Simulation summary

Ag2CdSiS2Se2 [Fmm2, no. 42] | r2SCAN | lattice parameter a 7.944 Å | b 8.165 Å | lattice constant c 11.81 Å | crystallographic density Dx 5.014 g/cm³ | mean NN distance 2.334 Å
CsRbTe [F-43m] | r2SCAN | lattice parameter a 8.785 Å | crystallographic density Dx 3.390 g/cm³ | mean NN distance 3.804 Å
Mg2ZnO3 (magnesium zinc oxide) [Immm, no. 71], -0.8% strain applied along the [001] axis | r2SCAN | lattice parameter a 2.991 Å | b 4.233 Å | lattice constant c 8.886 Å | crystallographic density Dx 4.781 g/cm³ | mean NN distance 2.091 Å | shortest Mg–neighbor distance in the first coordination shell 2.083 Å
WVS3Se [P3m1, no. 156], +0.5% (0001) biaxial strain | r2SCAN+D3(BJ) | lattice parameter a 3.221 Å | lattice constant c 12.30 Å | crystallographic density Dx 6.158 g/cm³ | mean NN distance 2.405 Å | shortest V–neighbor distance in the first coordination shell 2.365 Å | longest V bond length in the first coordination shell 2.368 Å
HfTe (hafnium telluride) [P-6m2, no. 187], P = 4 GPa | r2SCAN | lattice parameter a 3.694 Å | lattice constant c 3.830 Å | crystallographic density Dx 11.23 g/cm³ | mean NN distance 2.866 Å | shortest Hf–neighbor distance in the first coordination shell 2.866 Å | longest Hf bond length in the first coordination shell 2.866 Å
wurtzite beryllium oxide [P6_3mc, no. 186], P = 4 GPa | r2SCAN | lattice parameter a 2.679 Å | lattice constant c 4.350 Å | crystallographic density Dx 3.073 g/cm³ | mean NN distance 1.635 Å | shortest O–neighbor distance in the first coordination shell 1.635 Å | longest O bond length in the first coordination shell 1.644 Å [measured: BeO (P63mc) at ambient pressure: density 3.01 g/cm³ (theoretical density); BeO (hexagonal, P63mc) at ambient pressure: a = 2.7, c = 4.384 Å]
La2RhGe (lanthanum rhodium germanide) [Amm2, no. 38] | PBEsol | lattice parameter a 4.226 Å | b 4.345 Å | lattice constant c 10.60 Å | crystallographic density Dx 7.736 g/cm³ | mean NN distance 2.804 Å
Ga3AlAsSb3 [P3m1, no. 156], -3% strain applied along the [11-20] axis | r2SCAN | lattice parameter a 4.251 Å | lattice constant c 14.09 Å | crystallographic density Dx 5.197 g/cm³ | mean NN distance 2.564 Å | shortest As–neighbor distance in the first coordination shell 2.470 Å | longest As bond length in the first coordination shell 2.573 Å